Formula, Symmetry, Case, Method, Remark, Result
Ta2V3, Fmmm, 12 GPa, DFT-PBEsol, without LO-TO splitting, highest Γ-point phonon frequency 278 1/cm
Al3B2As4Sb, R3m, -, DFT (LDA), -, calculated bandgap 0.00 eV
SrPdBr6, R-3m, -, DFT-PBEsol, -, volume 32.0 Å³/atom
Mg2HfZrN4, P2/m, +2.4% isotropic strain within the (010) plane, PET-OMat-S (machine-learned potential), -, volume 11.9 Å³/atom